Calculated properties

- interstitial H near the interface in model 2 of a-SiO2 on a-InGaZnO4, amorphous InGaZnO4 layer, 5.1 Å away from interface 2, bonded to 1 oxygen when the charge is +1 and to 1 gallium when it is -1: HSE06 (remark: one site in one model; shallow levels aren't counted) most stable charge state over the full EF range of the a-InGaZnO4 bandgap 1 e
- V_O with added Cl near the a-Al2O3/a-InGaZnO4 interface, depth in a-Al2O3 = 0.6 Å, relative to interface 1: HISS (remark: one site in one model; shallow levels aren't counted) most stable charge state over the full EF range of the a-InGaZnO4 bandgap 1 e
- vacant O site near the boundary between non-crystalline HfO2 and non-crystalline InGaZnO4, site with 1 Ga and 2 In neighbors in amorphous InGaZnO4, 5.2 Å away from interface 2: r2SCAN (remark: one site in one model; shallow levels aren't counted; includes a wider rearrangement of the stack; a lower structure may be missing) most stable charge state over the full EF range of the a-InGaZnO4 bandgap 2 e